{"compound": "tetragonal Hf3CN2", "space_group": "P4/mmm, tetragonal", "system": "neutral missing N atom (VN) (site 2 of 3), periodic cell with 48 atoms", "method": "DFT (PBEsol)", "electronic DOS in a window of about ±0.4 eV centered on the Fermi energy [states/eV per atom]": 0.254}
{"compound": "3R-LiTiS2", "method": "mTASK", "electronic DOS in a window of about ±0.4 eV centered on the Fermi energy [states/eV per atom]": 0.481}
{"compound": "monoclinic Zr5TaSb2", "space_group": "C2/c, monoclinic", "system": "neutral missing Ta atom (VTa), periodic cell with 32 atoms", "method": "HSE06 hybrid DFT", "electronic DOS in a window of about ±0.4 eV centered on the Fermi energy [states/eV per atom]": 0.725}
{"compound": "orthorhombic Ta5AlSi2", "space_group": "Fmmm, orthorhombic", "system": "Sn substituting for Al (SnAl), substitution level 1/4", "method": "rMS-RPBEl", "electronic DOS in a window of about ±0.4 eV centered on the Fermi energy [states/eV per atom]": 0.295}
{"compound": "Hf6In5Sb", "space_group": "Cmmm", "system": "Zn substituting for In (site 2 of 3), 1 in 15", "method": "DFT (PBEsol)", "electronic DOS in a window of about ±0.4 eV centered on the Fermi energy [states/eV per atom]": 0.634}
{"compound": "monoclinic Hf2TiN2", "space_group": "C2/m, monoclinic", "system": "O substituting for N (ON) (next to 5 Hf and 1 Ti), substitution level 1/12", "method": "optPBE-vdW", "electronic DOS in a window of about ±0.4 eV centered on the Fermi energy [states/eV per atom]": 0.471}
{"compound": "monoclinic Y2HfAs3", "space_group": "C2/m, monoclinic", "method": "DFT (PBEsol)", "electronic DOS in a window of about ±0.4 eV centered on the Fermi energy [states/eV per atom]": 0.282}
{"compound": "kotulskite (PdTe)", "space_group": "P63/mmc", "system": "Zr substituting for Pd, 1 in 16", "method": "DFT (PBEsol)", "electronic DOS in a window of about ±0.4 eV centered on the Fermi energy [states/eV per atom]": 0.547}
{"compound": "tetragonal Ca2Cu4SiAs3", "space_group": "P-4m2, tetragonal", "method": "r2SCAN meta-GGA", "electronic DOS in a window of about ±0.4 eV centered on the Fermi energy [states/eV per atom]": 0.270}
{"compound": "Hf5TiN6", "space_group": "R32", "method": "HSE06 hybrid DFT", "electronic DOS in a window of about ±0.4 eV centered on the Fermi energy [states/eV per atom]": 0.220}
{"compound": "WSnS2Se2", "system": "two-dimensional crystal", "method": "r2SCAN meta-GGA", "electronic DOS in a window of about ±0.4 eV centered on the Fermi energy [states/eV per atom]": 0.331}
{"compound": "Zr3O", "space_group": "P6322", "system": "Br substituting for O, 1 in 6", "method": "AM05", "electronic DOS in a window of about ±0.4 eV centered on the Fermi energy [states/eV per atom]": 0.727}
{"compound": "TaW6Mo", "space_group": "Cmmm", "method": "HSE06 hybrid DFT", "electronic DOS in a window of about ±0.4 eV centered on the Fermi energy [states/eV per atom]": 0.307}
{"compound": "tetragonal Hf3B2", "space_group": "P4/mbm, tetragonal", "method": "DFT (PBEsol)", "electronic DOS in a window of about ±0.4 eV centered on the Fermi energy [states/eV per atom]": 0.799}
{"compound": "trigonal W5AlN6", "space_group": "P3m1, trigonal", "method": "r2SCAN meta-GGA", "electronic DOS in a window of about ±0.4 eV centered on the Fermi energy [states/eV per atom]": 0.536}
{"compound": "orthorhombic V4CuNi3", "space_group": "Fmm2, orthorhombic", "method": "DFT (PBEsol)", "electronic DOS in a window of about ±0.4 eV centered on the Fermi energy [states/eV per atom]": 1.096, "formation energy referenced to the Pmma phases of VNi and VCu [meV per atom]": 8.667}